The (010) surface plane of Ba<sub>2</sub>CaNbO<sub>6</sub> (C2/m) (film 8.9 angstroms in thickness) was studied in EV93, where its WF equals 5.00 eV.